Calculations on a neutral vacancy on the Se sublattice (V_Se) (next to 3 W) in hexagonal NbWSe4 (P-6m2) (periodic cell with 24 atoms) with rVV10 yield a mean radial displacement of the defect's first coordination shell (positive outward) of -0.074 Å and a maximum change in position of a host atom of 0.086 Å.
Calculations on neutral Ga on the Sb site (Ga_Sb) (site 7 of 7) in rhombohedral Ga4Al3Sb7 (R3m) (periodic cell with 42 atoms) with r2SCAN meta-GGA yield a mean radial displacement of the defect's first coordination shell (positive outward) of -0.164 Å and a maximum change in position of a host atom of 0.194 Å.
With r2SCAN meta-GGA, we obtain for a neutral Ge vacancy in GeSi2 (Imm2) (30-atom cell) a mean radial displacement of the defect's first coordination shell (positive outward) of -0.261 Å and a maximum change in position of a host atom of 0.485 Å.
With DFT (PBEsol), we obtain for neutral Al on the Ga site (Al_Ga) in monoclinic InGaAl2N4 (Cm) (periodic cell with 32 atoms) a mean radial displacement of the defect's first coordination shell (positive outward) of -0.044 Å and a maximum change in position of a host atom of 0.055 Å.
With PBE+D3(BJ), we obtain for a neutral vacancy on the S sublattice (V_S) (site 3 of 3) in monoclinic HfZrS3Se (Pm) (periodic cell with 24 atoms) a mean radial displacement of the defect's first coordination shell (positive outward) of 0.341 Å and a maximum change in position of a host atom of 0.347 Å.
With DFT (PBE), we obtain for a neutral vacancy on the O sublattice (V_O) (next to 1 Ga and 3 Sc) in trigonal ScGa3O6 (P-3m1) (periodic cell with 30 atoms) a mean radial displacement of the defect's first coordination shell (positive outward) of -0.112 Å and a maximum change in position of a host atom of 0.839 Å.
Calculations on a neutral vacancy on the Al sublattice (V_Al) (site 3 of 5) in rhombohedral Al5P4As (R3m) (periodic cell with 30 atoms) with DFT-LDA yield a mean radial displacement of the defect's first coordination shell (positive outward) of -0.143 Å and a maximum change in position of a host atom of 0.149 Å.
Calculations on a neutral vacancy on the Nb sublattice (V_Nb) (site 2 of 5) in orthorhombic Nb7MoN8 (Pmm2) (periodic cell with 32 atoms) with r2SCAN meta-GGA yield a mean radial displacement of the defect's first coordination shell (positive outward) of 0.045 Å and a maximum change in position of a host atom of 0.075 Å.